(0001)-oriented α-Al<sub>2</sub>O<sub>3</sub> with its surface hydroxylated to 15.3 bridging OH per nm², Al atom (in C4H13AlNO; bonded to H, O and N, and to 3 O of the surface) of the adsorbed product of the step O-AlH2(NEtMe2)* + H2O → O-AlH(OH)(NEtMe2)* + H2 (earlier: AlH3(NEtMe2) binds at O-H and loses H as H2), surface concentration Γ = 0.73 nm⁻² / HSE06 ΔSCF on r2SCAN+rVV10 geometries (remark: its lab check passed, but had no case like this; its calibration, in a metal, may not carry over; the product may have lower forms) / Al 2p3/2 BE (vs. E<sub>vac</sub> of the adsorbate-free surface, one-point calibration to experiment): 77.31 eV
single H substituting for one O in amorphous In–Sn oxide of composition In:Sn = 1:1, no. of sampled sites that can trap electrons: 5, Fermi level position: CBM / r²SCAN (remark: a learned potential made the glass; not checked against measurements) / fraction of sites for which q = +1 is the stable charge state: 100 %
clean Cu(111), Si atom (bonded to 3 O and C) of intact adsorbed SiMe(OMe)3, surface concentration Γ = 1.14 nm⁻² / r2SCAN+rVV10 / shortest Si-O bond distance: 1.63 Å / distance from Si to its farthest bonded O neighbor: 1.65 Å / d_Si-C: 1.84 Å / height h above the top non-H atom of the adsorbate-free slab: 3.3 Å
HfB2 (P6/mmm), F migration by the interstitial mechanism, in the fastest direction, within the (001) plane, under 1 bar of F2, as if the solution stayed dilute and no compound formed / r2SCAN + harmonic transition-state theory (remark: not checked against measurements) / common logarithm of the permeability coefficient in atoms per metre per second at 100 °C: -43.7 / common logarithm of the permeability coefficient in atoms per metre per second at 400 °C: -16.2 / common logarithm of the permeability coefficient in atoms per metre per second at 800 °C: -3.4
Hf(NEtMe)4 adsorbed on Si(100)-(2×1), with one F on each dimer atom, molecular adsorption, coverage 0.42 nm⁻² / r2SCAN+rVV10 (remark: partly dissociated, with a bond stretched by over 18%; at best metastable, as a reacted form is lower in r2SCAN+rVV10) / surface deformation energy: 2.52 eV / adsorbate preparation energy: 1.70 eV / interaction energy of the deformed adsorbate and surface: -5.45 eV / nonlocal correlation contribution to the adsorption energy (dispersion): -0.87 eV
decomposition of surface-bound SiH<sub>2</sub>Cl<sub>2</sub> to surface-bound SiHCl<sub>2</sub> and H on Si-terminated MnP-type RhSi(011) (b < a < c) bearing a Cl precoverage of 8.8 per nm², supercell area of 1.58 nm² / RPBE//rev-vdW-DF2 (remark: the layer rearranges into a higher form than its reference, and a lower one may exist; an adsorbed state may be short-lived) / E<sub>a</sub>,rev (from separately adsorbed products): 0.91 eV
AlI* → Al* + I* step on Al/Co-terminated CoAl(110) carrying a preadsorbed oxygen density of 6.6 per nm², supercell area of 0.91 nm² / optB88-vdW//rev-vdW-DF2 (remark: the same calculation in rev-vdW-DF2 missed its lab check on clean surfaces' barriers) / intrinsic activation energy of the surface step, from the adsorbed reactant: 0.83 eV / E<sub>a</sub>,rev (from separately adsorbed products): 0.42 eV
amorphous In-Ga-O with In:Ga = 2:1, Ga atom (bonded to 5 O at 1.83 to 2.23 Å), defect-free, melt-quenched sample 8 / r²SCAN (remark: such values missed their lab check; a learned potential made the glass) / nuclear quadrupole coupling constant C_Q of ⁷¹Ga: 21.4 MHz / asymmetry parameter η of the electric field gradient tensor: 0.21
β-PbF2(111), reaction Pb(NH3)* + 2 F* → Pb vacancy + PbF2(NH3)(g) at a top Pb atom (originally bonded to 7 F), 1.35 nm² cell / RPBE//r2SCAN+rVV10 (remark: not checked against measurements; the vacancy's form may be peculiar to r2SCAN+rVV10) / desorption energy of the volatile etch product: 2.65 eV
α-cristobalite SiO<sub>2</sub>(101) surface with 4.9 single silanol groups per nm², band of the O-H stretch of OH bonded to Hf (the 3rd highest in wavenumber of 3 such; one mode per cell) at the reacting site after the step O-Hf(C5H5)(OH)2* + H2O → O-Hf(OH)3* + CpH (earlier: HfCp(NMe2)3 binds at O-H and loses NMe2 as HNMe2, then H2O replaces the grafted group's NMe2 with OH, releasing HNMe2 (twice)), 1.6 nm² surface cell / r2SCAN+rVV10 (remark: such values missed their lab check in r2SCAN+rVV10; the product may have lower forms) / vibrational frequency in the harmonic approximation: 3814 1/cm / Morse estimate of the anharmonic vibrational wave number: 3629 1/cm / ω<sub>harm</sub> (D in place of H): 2776 1/cm
AlN, Ta<sub>Al</sub> defect, charge 0, spin 1, about C3v symmetry, nucleus: Al with 4 N at 1.86 to 1.90 Å, 3.19 Å from the atom with the most spin, mean of 6 alike / HSE06 / ²⁷Al C<sub>Q</sub>: -1.90 MHz / η<sub>Q</sub>: 0.69 / Voronoi spin population of the atom: 0.014 electrons / s contribution to the site's PAW-sphere spin magnetisation: 0.002 electrons / p-projected spin magnetization within the atom's PAW sphere: 0.003 electrons / N<sub>d</sub>↑ − N<sub>d</sub>↓ in the atom's PAW sphere: 0.001 electrons
Ni(acac)2/O<sub>2</sub> thermal ALD of Ni on the Ni(111) substrate with an extra H<sub>2</sub> step ending each cycle, doses: 10 Pa for 2 s then 100 Pa for 10 s then 100 Pa for 10 s, with 5 s purges, acac: acetylacetonate / a mean-field microkinetic model on rev-vdW-DF2 (worse than guessing on published processes) (remark: this model missed its lab check; may miss an oxide, with no Hubbard U; the model has no sink for the precursor's carbon, so any that stays limits growth; self-limited growth) / net Ni gain per ALD cycle at a substrate temperature of 100 °C: 0.95 atoms/nm² / net Ni gain per ALD cycle at a substrate temperature of 200 °C: 0.96 atoms/nm² / net Ni gain per ALD cycle at a substrate temperature of 300 °C: 1.6 atoms/nm² / net Ni gain per ALD cycle at a substrate temperature of 400 °C: 1.6 atoms/nm²
gas-phase dissociative electron attachment e⁻ + LaH(OiPr)2 → La(OiPr)2⁻ + H / r2SCAN-D4//ωB97X-D3(BJ) (remark: not checked against measurements) / reaction threshold energy from thermochemistry at 0 K: 2.18 eV
bare W(110), band of the antisymmetric deformation of CH3 bonded to C (4 modes per cell) at the reacting site after the step Ru(dmbd)(CO)3 → Ru(dmbd)(CO)2* + CO* (dmbd = 2,3-dimethylbutadiene), 1.1 nm² cell / r2SCAN+rVV10 (remark: such values missed their lab check in r2SCAN+rVV10; the product may have lower forms) / harmonic frequency ω of the band's lowest-frequency mode: 1455 1/cm / position of the band's highest-lying mode in the harmonic approximation: 1487 1/cm
Mo (Im-3m, #229), ordered Ni-for-Mo substitution (1 per 16 Mo sites), neutral Mo<sub>15</sub>Ni supercell, space group Pm-3m, uniaxial tension along [100], transverse stresses relaxed / r²SCAN / interatomic distance for the most elongated Mo–Mo neighbor pair under 11.2% tensile strain: 3.518 Å / interatomic distance for the most elongated Mo–Mo neighbor pair under 12.5% tensile strain: 3.561 Å / interatomic distance for the most elongated Mo–Mo neighbor pair under 13.8% tensile strain: 3.599 Å / interatomic distance for the most elongated Mo–Mo neighbor pair under 15% tensile strain: 3.620 Å
gas-phase formation of WH<sub>2</sub>(O)Cl<sub>2</sub> and HCl from WH(O)Cl<sub>3</sub> and H<sub>2</sub> by protonolysis / PBE0-D3(BJ)//ωB97X-D3(BJ) (remark: the same calculation in ωB97M-V missed its lab check on transition metals' reaction enthalpies) / Δ<sub>r</sub>H(298 K): 59.8 kJ/mol
OH/H-terminated Si<sub>0.5</sub>Ge<sub>0.5</sub>(100) (OH on Si and H on Ge of each dimer, alternating sides along the row), O atom (in C5H13AlO; bonded to C and Al, and to Si of the surface) of reacted AlMe2(OiPr) (turned into C5H14AlO2 (with OH from the slab, on Si)), surface concentration Γ = 0.82 nm⁻² / HSE06 ΔSCF on r2SCAN+rVV10 geometries (remark: its lab check passed, but had no case like this; one random arrangement of the alloy; other products may be lower) / O 1s BE (vs. E<sub>vac</sub> of the adsorbate-free surface, one-point calibration to experiment): 536.96 eV
InGaZnO<sub>4</sub> (amorphous), reaction Zn-O + HCl → Zn-Cl + H-O of one molecule with one Zn-O bond, Zn–O scission at a site chosen as representative, 1.95 Å bond, target Zn bound to 4 O, leaving-group O shared by 2 Zn and 2 In at 93°, 93° and 127° to the cleaved bond / r2SCAN+rVV10 (remark: this method missed its lab check on reaction energies; a learned potential made the glass; other bonds change too; the search is unsure in glasses with a metal; the molecule falls apart with no barrier; the attacked bond doesn't fully break) / free energy change of the reaction at 25 °C with every gaseous species at 1 bar: 1.75 eV / free energy change of the reaction at 400 °C with every gaseous species at 1 bar: 2.35 eV / free energy change of the reaction at 900 °C with every gaseous species at 1 bar: 3.13 eV
AlFe (Pm-3m, #221), (111) cleavage, 4.02 Å × 6.96 Å simulation cell, separated along a stepped cut / r²SCAN (remark: not checked against measurements; a lower, probably false magnetic state was set aside) / relaxed W<sub>sep</sub> (two-surface total, lowest-energy r2SCAN geometry found): 5.59 J/m^2
ZrHfO<sub>4</sub> (Pc, #7), H<sub>i</sub>-Ga<sub>Hf</sub> pair, polar orthorhombic phase, Hf and Zr in alternate (001) planes, charge +1, spin 1/2, about C1 symmetry, nucleus: Zr with 7 O at 2.04 to 2.28 Å, 2.14 Å from the atom with the most spin / PBEsol on HSE06 geometries (remark: a lower, rearranged state exists; the isotropic part lacks core polarization) / axial hyperfine parameter b of ⁹¹Zr (defined by A∥ = a + 2b): -0.34 MHz
CH3CH2CH3 adsorbed on Al-terminated D023-ZrAl3(110) / optB88-vdW//rev-vdW-DF2 (remark: the same calculation in rev-vdW-DF2 missed its lab check on binding energies) / free energy of adsorption with harmonic vibrational contributions at 200 °C and 10 Pa: 0.71 eV / free energy of adsorption with harmonic vibrational contributions at 300 °C and 10 Pa: 0.92 eV / free energy of adsorption with harmonic vibrational contributions at 400 °C and 10 Pa: 1.13 eV
NH<sub>2</sub> adsorbed on the bare W<sub>2</sub>N(001) surface (tetragonal, β-Mo<sub>2</sub>N structure), molecular adsorption, coverage 0.68 nm⁻² / vdW-DF2 (remark: the surface is metastable, as it has a lower form) / shortest N(adsorbate)-W(surface) bond length: 2.23 Å
cubic BAs, Mn<sub>B</sub> defect / r2SCAN with HSE06 band edges (remark: less sure for a partly filled d or f shell; this method missed its lab check) / ε(+1/0) − E<sub>v</sub>: 0.36 eV / E<sub>c</sub> − ε(+1/0): 1.47 eV / ε(0/-1) − E<sub>v</sub>: 0.96 eV / E<sub>c</sub> − ε(0/-1): 0.87 eV
Nb adatom on Zr(0001) / transition-state theory on r2SCAN+rVV10 with PBEsol's prefactor (remark: this method missed its lab check on barriers; the slab's magnetism may be an artefact; only a scale, as the barrier is under 3 kT) / adatom hop rate per path along the easy diffusion direction at 25 °C: 4.3e+11 s⁻¹ / adatom hop rate per path along the easy diffusion direction at 100 °C: 5.3e+11 s⁻¹ / adatom hop rate per path along the easy diffusion direction at 250 °C: 6.6e+11 s⁻¹ / adatom hop rate per path along the easy diffusion direction at 400 °C: 7.5e+11 s⁻¹